Simulation summary

We ran r2SCAN meta-GGA on monoclinic Ga<sub>12</sub>Zn<sub>3</sub>Ag in C2/m (remark: elastically unstable) and found that its elastic tensor component C<sub>46</sub> is 0.4 GPa.
We ran r2SCAN meta-GGA on rhombohedral HfAg<sub>6</sub>F<sub>12</sub> in R-3 and found that its Bader volume averaged over Ag sites is 18.4 Å^3, its Bader volume averaged over Hf sites is 9.7 Å^3 and its Bader volume averaged over F sites is 14.1 Å^3.
We ran r²SCAN+rVV10 on monoclinic Y<sub>8</sub>As<sub>4</sub>Se<sub>3</sub> in C2/m and found that its ΔH<sub>f</sub> is -1.8 eV/atom.
We ran r2SCAN meta-GGA on tetragonal Al<sub>12</sub>NbZr<sub>3</sub> in P4mm and found that its Re(ε) at 633 nm is 4.9 and its ε″(633 nm) is 29.
When monoclinic PaY<sub>2</sub>Li<sub>2</sub>S<sub>6</sub> in C2/m is calculated with r2SCAN meta-GGA, the effective hole mass 10° away from the [10−1] direction is 22 m₀ and the effective hole mass 13° away from the [101] direction is 50 m₀.
We ran r2SCAN meta-GGA on triclinic CsBe<sub>2</sub>HP<sub>2</sub>O<sub>8</sub> in P-1 and found that its elastic tensor component C<sub>45</sub> is 2.1 GPa, its elastic tensor component C<sub>46</sub> is 3.2 GPa and its elastic tensor component C<sub>56</sub> is -1.7 GPa.
When orthorhombic La<sub>5</sub>N<sub>4</sub>F in Immm is calculated with r2SCAN meta-GGA, the average QTAIM charge of La is 1.65 e, the average QTAIM charge of N is -1.84 e and the average QTAIM charge of F is -0.89 e.
We ran r2SCAN meta-GGA on NiCu2Al3 in P4/mmm and found that its magnitude of the Cu quadrupole coupling constant is 3.03 MHz and its max. NQR freq. (Cu) is 1.52 MHz.
When AgGaGeS4 in I-4 is calculated with r2SCAN meta-GGA, the Pugh's ductility index (B/G) is 2.14, the longitudinal speed of sound is 4.07 km/s, the shear sound velocity is 2.18 km/s, the average elastic wave velocity v<sub>m</sub> is 2.44 km/s, the Debye temperature θ<sub>D</sub> is 256 K and the glass limit of κ<sub>lat</sub> is 0.58 W/(m K).
When tetragonal AlPt<sub>7</sub>Ca<sub>2</sub>P<sub>3</sub> in I-4m2 is calculated with r2SCAN meta-GGA, the ΔH<sub>f</sub> is -1.0 eV/atom.
When hexagonal Al (aluminum) in P-62m is calculated with r2SCAN meta-GGA, the shortest Al–Al distance is 2.72 Å.
When orthorhombic BaGeP in Pmma is calculated with r²SCAN+rVV10, the L* is 62, the a* is -1, the CIELAB b* (+ yellow, − blue) is 5 and the chroma (C*<sub>ab</sub>) is 6.
We ran r2SCAN meta-GGA on tetragonal Sn<sub>4</sub>ZnRh in I4/mcm and found that its density of states at the Fermi energy including spin-orbit interaction is 0.51 per eV per atom.
When triclinic C<sub>14</sub>H<sub>30</sub>CuN<sub>8</sub>O<sub>2</sub>S<sub>2</sub> in P-1 is calculated with r²SCAN+rVV10, the effective density of states in the valence band at room temperature is 1.9e+20 cm⁻³, the splitting between the top valence band and the next same-spin band is 0.65 eV and the energy distance to the opposite-spin VBM is 0.51 eV.
When rhombohedral SnMg<sub>3</sub>Br<sub>8</sub> in R-3m is calculated with r²SCAN+rVV10, the energy separation between the two highest valence bands is 1.54 eV.
When La2Ag4InAl3 in P-4m2 is calculated with r2SCAN meta-GGA, the abs. cross section per particle volume (small sphere in water, 400–700 nm) is 25 μm²/μm³ and the abs. cross section per particle volume (small sphere in water, 700–1350 nm) is 6.9 μm²/μm³.
When rhombohedral Mo<sub>2</sub>BaK<sub>2</sub>O<sub>8</sub> in R-3m is calculated with r2SCAN meta-GGA, the density of states effective mass for electrons is 6.9 m₀, the electron effective density of states (Nc) at room temperature is 4.5e+20 cm⁻³, the ΔE to next CB is 0.11 eV, the effective hole mass is 6.0 m₀, the valence-band density-of-states effective mass is 6.7 m₀ and the effective density of states in the valence band at room temperature is 4.4e+20 cm⁻³.
We ran r2SCAN meta-GGA on tetragonal Bi<sub>2</sub>Pd<sub>4</sub>Zr<sub>3</sub>Sb<sub>2</sub> in I-42m and found that its effective hole mass parallel to the ab plane is 0.38 m₀.
When trigonal Nb<sub>2</sub>HgRa<sub>3</sub>O<sub>9</sub> in P-3m1 is calculated with r2SCAN meta-GGA, the ΔH<sub>f</sub> is -2.7 eV/atom.
When tetragonal CdHgGeSe<sub>4</sub> in I-4 is calculated with r²SCAN+rVV10, the E<sub>hull</sub> is 0.0 meV atom⁻¹, the cohesion energy is 2.84 eV/atom, the density is 6.31 g/cm³ and the formation energy per atom including spin-orbit coupling is -0.423 eV/atom.
We ran r2SCAN meta-GGA on rhombohedral BiAcCa<sub>2</sub>O<sub>6</sub> in R3 and found that its ΔH<sub>f</sub> is -2.6 eV/atom.
When Sc2MgSn2 in P4/mbm is calculated with r2SCAN meta-GGA, the principal component of the electric field gradient at the scandium site is 1.44 ×10²¹ V/m², the EFG asymmetry parameter η at the Sc site is 0.32, the magnitude of the Sc quadrupole coupling constant is 7.64 MHz, the max. NQR freq. (Sc) is 1.62 MHz, the principal component of the electric field gradient at the magnesium site is 0.06 ×10²¹ V/m² and the EFG asymmetry parameter η at the Mg site is 0.00.
We ran r²SCAN+rVV10 on monoclinic UCeRb<sub>2</sub>S<sub>4</sub> in P2/m and found that its magnetic moment at the Ce site is 1.05 μ_B and its magnetic moment at the U site is 2.56 μ_B.
When tetragonal IrNi<sub>2</sub>Sc<sub>3</sub> in P4/mmm is calculated with r2SCAN meta-GGA, the density of states at the Fermi level is 0.53 per eV per atom.